Computed values

Q: What does HISS give for Sr3As2 (Immm)?
A: The effective mass of electrons is 0.22 m₀.